{"compound": "rhombohedral BAlNP", "space_group": "#160", "system": "(0001)-plane biaxial strain: -1%", "method": "HSE06@PBE", "calculated minimum direct band gap [eV]": 2.507}
{"compound": "tetragonal SnTi2SrO6", "space_group": "#123", "system": "at a pressure of 4.5 GPa", "method": "HSE", "calculated minimum direct band gap [eV]": 2.643}
{"compound": "cubic SnTiCaPbO6", "space_group": "#216", "method": "vdW-DF-C09", "calculated minimum direct band gap [eV]": 3.016}
{"compound": "rhombohedral Al3LaO6", "space_group": "#146", "system": "lattice parameters set to InAl3O6 values", "method": "PBE+D3", "calculated minimum direct band gap [eV]": 4.920}